First-principles data

## hexagonal VZn$_{3}$ (space group P6$_{3}$/mmc)
GGA-PBEsol results
ν (Hill average): 0.297
longitudinal wave speed c$_{L}$ in a polycrystal: 5.195 km/s
S-wave velocity of the polycrystalline material: 2.790 km/s
Debye temperature Θ$_{D}$ from the average sound velocity: 390.5 K

## rhombohedral AsBi$_{2}$S (space group R$\bar{3}$m)
LDA results
V/N: 25 Å^3/atom

## rhombohedral Ag$_{2}$LaZn (space group R$\bar{3}$m)
rev-vdW-DF2 results
V/N: 22 Å^3/atom

## tetragonal InN$_{2}$Sc (space group P$\bar{4}$m2), +0.75% uniaxial strain along [001]
GGA-PBEsol results
V/N: 15 Å^3/atom